crystal & space group & theory & atomic volume [A^3/atom] \\
\hline
Cs2PbMnF6 & No. 225 & r2SCANh & 18.9 \\
U2MoB6 & No. 55 & r2SCAN & 10.9 \\
FeSbF6 & No. 148 & r2SCAN+U & 14.9 \\
NbMo3Re3 & No. 187 & r2SCAN+rVV10 & 15.9 \\